First-principles data

crystal & system & method & remark & In 3d core-level binding energy shift relative to the In average in the defect-free film [eV] \\
\hline
amorphous InGaZnO4 of low density (4.75 g/cm³) & In atom (with a share of the trapped electrons; neighbours O at 2.04, 2.10 and 2.10 Å; nearest metal Zn at 2.79 Å; 1.73 Å from the defect) at an O vacancy (charge 0; the missing O was bonded to 2 In and 1 Ga; nearest metals In at 1.7 Å, Ga at 1.7 Å, In at 1.8 Å, Zn at 3.4 Å and In at 3.8 Å) & HSE06 ΔSCF on r2SCAN geometries & not checked against measurements; a learned potential made the glass & -0.18 \\